Calculated properties

β-gallium(III) oxide [C2/m, no. 12], C on the O site, charge 0, on the O site with 3 Ga at 1.84 to 1.94 Å, atom: O with 1 C at 1.62 Å and 3 Ga at 1.97 to 2.19 Å, 1.6 Å from the defect by r2SCAN ΔSCF (remark: such values missed their lab check) → core-level O 1s binding-energy shift (relative to the same site in the perfect crystal) 1.62 eV, core-level O 1s binding-energy shift (relative to the mean over O's sites in the perfect crystal) 1.74 eV, initial-state part of the O 1s shift (relative to the same site in the perfect crystal) 2.11 eV, final-state (screening) part of the O 1s shift (relative to the same site in the perfect crystal) -0.49 eV